Crystal	Space group	Case	Functional	Remark	Ionization energy [eV]
CsHg2GaSe4 (001) surface	I222, no. 23	9.1 Å film	SG4	-	5.44
Ga2SiSe (110) surface	I-42d, no. 122	6.0 Å film	r2SCAN	-	5.23
strontium sulphite (010) surface	P21/m, no. 11	10.5 Å film	r2SCAN+D4	-	6.02
Fe5O8 (110) surface	C2/m, no. 12	4.8 Å film	HSE06	doubtful	6.00
BaSbAsO6 (11-20) surface	P312, no. 149	10.3 Å film	PBEsol	-	7.01
PtSe2Br2	C2/m, no. 12	two-dimensional (2D) nanosheet, 1 layer	rVV10	-	6.11
Cd4ZnSTe4 (100) surface	Imm2, no. 44	8.9 Å film	PBEsol+D3(BJ)	doubtful: the cells may differ in a second way, such as a distortion that only some of them made, so their differences needn't come from the stated change	5.23
YSeO3F (010) surface	P21/m, no. 11	7.0 Å film	PBEsol	-	6.72
SrAuP	Immm	(100) surface, 8.6 Å film	HSE06	-	3.83
Ge2O3	-	Se substituting for O in a sheet, 1 in 18	r2SCAN	doubtful	6.01
Ca2MgPAs (010) surface	Cmc21, no. 36	7.9 Å film	r2SCAN+rVV10	-	3.44
Sn2Ge3S2Se3 (010) surface	Cm, no. 8	4.0 Å film	TM	-	4.93
MgCd2Hg2S5 (100) surface	I-4m2, no. 119	8.3 Å film	r2SCAN+D4	-	6.09
AuSn4Sb3 (110) surface	Pmn21, no. 31	12.0 Å film	r2SCAN+SOC	-	4.43
ScInS3	Cmc21, no. 36	two-dimensional (2D) nanosheet, 2 layers	r2SCAN+rVV10	-	6.75
Cs2BaI4 (010) surface	C2/m, no. 12	12.7 Å film	SG4	-	5.26
silicon monoselenide	Cmc21, no. 36	two-dimensional (2D) nanosheet, 3 layers	HISS	-	5.43
CuSnSbSe3 (110) surface	P21/m, no. 11	10.7 Å film	SCAN+rVV10	-	4.84
Hg2SeTe	I-42d	(110) surface, 9.0 Å film	rSCAN	-	5.39
Bi2SSe2	R3m	sheet, 1 layer	r2SCAN+rVV10	doubtful	6.60
Au2BrI	P42cm, no. 101	two-dimensional (2D) nanosheet, 4 layers	rVV10	doubtful	3.69
SrZnAsF	-	film with its surfaces parallel to the (100) planes, about 8 Å thick	HSEsol	-	4.06
Li2NiO2 (0001) surface	P-3m1, no. 164	9.9 Å film	HSE06	-	3.95
Bi2Se2Te	R3m, no. 160	two-dimensional (2D) nanosheet, 1 layer	r2SCAN+rVV10	doubtful	5.65
LaTlSeTe (11-20) surface	R3m, no. 160	6.7 Å film	HSE06	-	4.57
Hf2ZrSe6	C2/m, no. 12	two-dimensional (2D) nanosheet, 2 layers	r2SCAN+rVV10	-	5.92
TaSe2H	R3m, no. 160	two-dimensional (2D) nanosheet, 3 layers	HSE12s	doubtful	6.15
YInSe2 (11-20) surface	R3m, no. 160	8.1 Å film	PBEsol	-	4.48
Cu2InAlS2Se2 (100) surface	C2, no. 5	8.3 Å film	LDA	-	4.81
VAlF5	Immm	(001) surface, 11.3 Å film	PBEsol+U	-	6.83
Cs2CrF6 (110) surface	Fm-3m, no. 225	12.6 Å film	N12-SX	-	8.36
Cu2SiS2Se (010) surface	Imm2, no. 44	16.5 Å film	vdW-DF-cx	-	4.59